Within DFT (PBEsol), Sr3Zn3SiGe2 [R32] is found to have a density of states within about 0.4 eV of the Fermi level of 0.371 states/eV per atom, a shear modulus (Hill average) of 37.56 GPa, a Young's modulus (Hill average) of 91.02 GPa, a highest zone-centre vibration of the computed cell of 308.0 cm⁻¹, an energy of mixing from SrZnSi and SrZnGe in the P-6m2 structure of -0.175 meV/atom and a Poisson's ratio (Hill average) of 0.212.
Ti substituting for Nb in HfNb2C3 [P-3m1] (1 in 8) was studied in r2SCAN meta-GGA, where its density of states within about 0.4 eV of the Fermi level equals 0.273 states/eV per atom.
An Au(Mg) center in Mg2Pd8Zn [P4/mmm] (dopant: Au, 25%) was studied in r2SCAN meta-GGA, where its density of states within about 0.4 eV of the Fermi level equals 0.732 states/eV per atom.
Within HSE12, Ag3Al5 [P3m1] is found to have a density of states within about 0.4 eV of the Fermi level of 0.276 states/eV per atom.
Within DFT-LDA, La8As3P3N [R-3m] is found to have a density of states within about 0.4 eV of the Fermi level of 0.540 states/eV per atom.
Within r2SCAN meta-GGA, Ta substituting for Pu in PuOsB2 [Pnma] (1 in 8) is found to have a density of states within about 0.4 eV of the Fermi level of 0.520 states/eV per atom, a spin polarisation near the Fermi level of 62.62 %, a net spin moment of the cell of 29.65 μB and a largest spin moment on one atom of 4.560 μB.
Ni substituting for Co (site 3 of 3) in Ti2Co3Sn2 [R3m] (1 in 12) was studied in DFT (PBEsol), where its density of states within about 0.4 eV of the Fermi level equals 0.576 states/eV per atom, its spin polarisation near the Fermi level equals 30.57 %, its net spin moment of the cell equals 4.868 μB and its largest spin moment on one atom equals 0.721 μB.
Within r2SCAN meta-GGA, Ta3GeN [Cmcm] is found to have a density of states within about 0.4 eV of the Fermi level of 0.399 states/eV per atom.
A Ni(Si) center in xifengite (Fe5Si3) (sublattice concentration 1/12) was studied in HSE06 hybrid DFT, where its density of states within about 0.4 eV of the Fermi level equals 0.240 states/eV per atom, its spin polarisation near the Fermi level equals -31.48 %, its net spin moment of the cell equals 48.61 μB and its largest spin moment on one atom equals 3.184 μB.
Within OFR2, a neutral V(Pt) center (next to 9 Pt and 3 Ru) in Ru3RhPt2 [P3m1] (supercell of 54 atoms) is found to have a density of states within about 0.4 eV of the Fermi level of 1.061 states/eV per atom.
Within r2SCAN meta-GGA, Hf3Co2Cu3 [P-62m] is found to have a density of states within about 0.4 eV of the Fermi level of 0.699 states/eV per atom.
Within DFT (PBEsol), a Ti(Nb) center in NbRh4Al5 [P4/mmm] (sublattice concentration 1/4) is found to have a density of states within about 0.4 eV of the Fermi level of 0.346 states/eV per atom.
A Br(S) center in TaSn3SSe7 [P3m1] (sublattice concentration 1/4) was studied in r²SCAN+D3(BJ), where its density of states within about 0.4 eV of the Fermi level equals 0.266 states/eV per atom.
A neutral O vacancy (6-fold site) in SrTcO3 [Imma] (30-atom cell) was studied in r²SCAN+D3(BJ), where its density of states within about 0.4 eV of the Fermi level equals 0.527 states/eV per atom.
Within DFT (PBEsol), Mo2Ru5Cu [Amm2] is found to have a density of states within about 0.4 eV of the Fermi level of 0.783 states/eV per atom.
A Mo(Cu) center in β-PdCu (sublattice concentration 1/16) was studied in HISS (remark: doubtful: a missing or small moment may come from starting with too little spin, or none), where its density of states within about 0.4 eV of the Fermi level equals 0.248 states/eV per atom.